Within r2SCAN+rVV10 on r2SCAN geometries, an excess Na atom in non-crystalline Nb2O5 (charge state +1, averaged over cells) (remark: not checked against measurements; a learned potential made the glass) is found to have a migration barrier over 10 Å from the lowest-energy site of 1.39 eV.
Within harmonic transition-state theory on optB88-vdW//rev-vdW-DF2, *Al(CH3)3 → *Al(CH3)2 + *CH3 on Al3Sc(111) (Al/Sc-terminated, Sc precoverage 10.3 nm⁻²) (surface cell area 1.16 nm²) (remark: the same calculation in rev-vdW-DF2 missed its lab check on clean surfaces' barriers; the surface itself rearranges; the program warned about an electronic state; the barrier may be too high, as the path starts above the reactants' lowest state; may be too fast, as any rise to the separated fragments isn't counted) is found to have a log10 kf(200 °C) in s⁻¹ of 8.3, a log10 kf(300 °C) in s⁻¹ of 9.2 and a log10 kf(400 °C) in s⁻¹ of 9.9.
atomic H adsorbed on hydroxylated monoclinic HfO2(-111), with 2.3 terminal OH, 2.3 bridging OH and 2.3 H2O per nm² (coverage 0.76 per nm²) was studied in RPBE-D3//r2SCAN+rVV10 (remark: not checked against measurements), where its adsorption energy, defined as E(adsorbate/surface) − E(surface) − E(free adsorbate) equals -0.37 eV and its E_ads (vs. ½ H2) equals 1.92 eV.
C6H4O2²⁻ coordination to aqueous [In(C6H4O2)(H2O)4]⁺ forming [In(C6H4O2)2(H2O)2]⁻ with loss of 2 H2O (ligand, in any protonation state: catecholate) was studied in r2SCAN-D4/SMD//B3LYP-D4 with 12 explicit outer waters (remark: the same calculation in ωB97M-V/SMD missed its lab check; the method's mean absolute error on like measurements is 1.9 log units), where its log stability constant (log₁₀ K) at 25 °C equals 12.9.